| crystal | case | method | remark | result |
|---|---|---|---|---|
| a-SiO$_{2}$ with a surface OH coverage of 4.1 per nm² | H2 adsorbed on a full inhibitor layer of (dimethylamino)trimethylsilane (bound by SiMe3(NMe2) + H* → SiC3H9* + C2H7N; 2.8 per nm²), 1.45 nm² slab cell, gas phase at 10 Pa | transition-state theory on rev-vdW-DF2//r²SCAN+rVV10 | r2SCAN+rVV10 missed its lab check on layers' densities and losses; one patch of a glass that a learned potential made; the slab has a lower form | common logarithm of the fraction of sites occupied by the intact molecule at equilibrium at 250 °C, disregarding reactions -6.6 |
| bare Ru(0001) | RuO4 adsorbed on a full inhibitor layer of 1,3-dimethylimidazol-2-ylidene (bound by IMe → C5H7N2* + ½ H2; 3.8 per nm²), less one molecule per cell,, 1.57 nm² cell, gas at 10 Pa | transition-state theory on r²SCAN+rVV10 | not checked against measurements; with estimated vibrations | common logarithm of the fraction of sites occupied by the intact molecule at equilibrium at 250 °C, disregarding reactions 0.0 |
| β-Si3N4(0001) with 6.0 OH and 6.0 NH per nm², carrying the product of O-H* + MoF6 → O-MoF5* + HF | H2 adsorbed, 1.50 nm² slab cell, gas phase at 10 Pa | transition-state theory on rev-vdW-DF2//r²SCAN+rVV10 | not checked against measurements; the slab has a lower form | common logarithm of the fraction of sites occupied by the intact molecule at equilibrium at 250 °C, disregarding reactions -7.9 |
| bare W(110) | bis(diethylamino)silane adsorbed on a full inhibitor layer of (dimethylamino)trimethylsilane (bound by SiMe3(NMe2) → SiC5H14N* + ½ H2; 2.0 per nm²), 1.48 nm² cell, gas at 10 Pa | transition-state theory on rev-vdW-DF2//r²SCAN+rVV10 | not checked against measurements; it binds more strongly between the inhibitors; rates may be too high at low temperature; with estimated vibrations | common logarithm of the fraction of sites occupied by the intact molecule at equilibrium at 250 °C, disregarding reactions -10.3 |
| amorphous Al2O3 with 7.2 OH per nm² | Mo(CO)6 adsorbed on a full inhibitor layer of (dimethylamino)dimethyl(octyl)silane (bound by SiMe2(nOct)(NMe2) + H* → SiC10H23* + C2H7N; 2.7 per nm²), 1.11 nm² cell, gas at 10 Pa | transition-state theory on r²SCAN+rVV10 | not checked against measurements; one patch of a glass that a learned potential made; the slab has a lower form; with estimated vibrations | common logarithm of the fraction of sites occupied by the intact molecule at equilibrium at 250 °C, disregarding reactions -6.4 |
| hydroxylated monoclinic ZrO$_{2}$($\bar{1}$11) with 4.5 bridging OH nm⁻² | dicarbonyl(cyclopentadienyl)(ethyl)ruthenium adsorbed, 1.33 nm² slab cell, gas phase at 10 Pa | transition-state theory on r²SCAN+rVV10 | not checked against measurements | common logarithm of the fraction of sites occupied by the intact molecule at equilibrium at 250 °C, disregarding reactions -6.4 |
| bare TiN(100) surface | MoO2Cl2 adsorbed on a full inhibitor layer of ethanol (bound by EtOH → C2H5O* + ½ H2; 6.7 per nm²), 1.78 nm² slab cell, gas phase at 10 Pa | transition-state theory on optB88-vdW//r²SCAN+rVV10 | not checked against measurements; its electronic state is in doubt; the adsorbed precursor is ionized, so this holds only at about one per cell; with estimated vibrations | common logarithm of the fraction of sites occupied by the intact molecule at equilibrium at 400 °C, disregarding reactions -7.8 |
| bare Cu(111) | (cyclopentadienyl)tris(dimethylamido)hafnium adsorbed on a full inhibitor layer of butanethiol (bound by BuSH → C4H9S* + ½ H2; 6.1 per nm²), less one molecule per cell,, 1.48 nm² cell, gas at 10 Pa | transition-state theory on rev-vdW-DF2//r²SCAN+rVV10 | not checked against measurements; with estimated vibrations | common logarithm of the fraction of sites occupied by the intact molecule at equilibrium at 250 °C, disregarding reactions -10.0 |
| amorphous Ta2O5 with 4.7 OH per nm² | bis(ethylcyclopentadienyl)ruthenium adsorbed on a full inhibitor layer of butylphosphonic acid (bound by BuPO3H2 + OH* → PC4H10O3* + H2O; 4.7 per nm²), 1.27 nm² cell, gas at 10 Pa | transition-state theory on r²SCAN+rVV10 | not checked against measurements; one patch of a glass that a learned potential made; the slab has a lower form; with estimated vibrations | common logarithm of the fraction of sites occupied by the intact molecule at equilibrium at 250 °C, disregarding reactions -8.2 |
| Mo native oxide, modeled as a-MoO$_{3}$ with 4.1 OH/nm² | (cyclopentadienyl)tris(dimethylamido)hafnium adsorbed, 1.46 nm² slab cell, gas phase at 10 Pa | transition-state theory on rev-vdW-DF2//r²SCAN+rVV10 | not checked against measurements; an electron probably moves on adsorption; one patch of a glass that a learned potential made | common logarithm of the fraction of sites occupied by the intact molecule at equilibrium at 250 °C, disregarding reactions -7.4 |
| AlN(0001) with three NH$_{2}$ and one NH$_{3}$ per four surface Al atoms | bis(tert-butylimido)bis(dimethylamido)molybdenum adsorbed, 1.00 nm² slab cell, gas phase at 10 Pa | transition-state theory on HSE06-D3(BJ)//r²SCAN+rVV10 | not checked against measurements; crowded by its periodic images; the polar slab has an unscreened field | common logarithm of the fraction of sites occupied by the intact molecule at equilibrium at 250 °C, disregarding reactions -5.8 |
| a-HfO$_{2}$ with a surface OH coverage of 6.7 per nm² | tricarbonyl(trimethylenemethane)ruthenium adsorbed on a full inhibitor layer of (dimethylamino)trimethylsilane (bound by SiMe3(NMe2) + H* → SiC3H9* + C2H7N; 2.5 per nm²), less one molecule per cell,, 1.19 nm² slab cell, gas phase at 10 Pa | transition-state theory on r²SCAN+rVV10 | not checked against measurements; one patch of a glass that a learned potential made; with estimated vibrations | common logarithm of the fraction of sites occupied by the intact molecule at equilibrium at 250 °C, disregarding reactions -7.0 |